[PBE+D3(BJ)] ordered W0.75Mo0.25Se2 [P-6m2], biaxial ε_∥ = -1%, (0001) plane: CBM effective mass = 0.46 mₑ